Simulation summary

Task: estimate the r2SCAN result for the B_N defect (next to 1 Mo and 5 W) in MoW2ZrN2 (space group P4mm) (with 25% boron).
Answer: lattice parameter a 3.059 Å, c 8.466 Å, mean dopant–neighbour distance over the 6 closest atoms 2.136 Å and relative change in volume per atom 2.340 %

Task: estimate the r2SCAN result for the Si_As defect in InTa4C2As (space group P-6m2) (1 out of 4).
Answer: lattice parameter a 3.239 Å, c 13.08 Å, mean dopant–neighbour distance over the 6 closest atoms 2.613 Å and relative change in volume per atom -0.354 %

Task: estimate the r2SCAN result for the Ge_Ga defect (site 3 of 3) in AlGa3As4 (space group P21) (1 out of 12).
Answer: lattice parameter a 6.977 Å, unit-cell parameter b 6.983 Å, c 6.973 Å, mean dopant–neighbour distance over the 4 closest atoms 2.555 Å and relative change in volume per atom 0.592 %

Task: estimate the r2SCAN result for Hf substituting for Fe (next to 4 Fe and 4 Si) in Fe3Si (space group Fm-3m) (1 in 24).
Answer: lattice parameter a 5.699 Å, mean dopant–neighbour distance over the 8 closest atoms 2.620 Å and relative change in volume per atom 4.211 %